Crystal; System; Functional; Remark; Molecular E_ads, negative for exothermic adsorption [eV]
bare Ru(0001); "tetrakis(dimethylamido)hafnium adsorbed on a full inhibitor layer of benzenethiol (bound by PhSH → C6H5S* + ½ H2; 1.9 per nm²), 1.57 nm² cell"; optB88-vdW//r2SCAN+rVV10; not checked against measurements; -1.01
bare TiN(100); "MoCl5 adsorbed on a full inhibitor layer of butanoic acid (bound by nPrCOOH → C4H7O2* + ½ H2; 5.6 per nm²), less one molecule per cell,, 1.78 nm² cell"; rev-vdW-DF2//r2SCAN+rVV10; "not checked against measurements; it binds more strongly between the inhibitors; the adsorbed precursor is ionized, so this holds only at about one per cell"; -1.54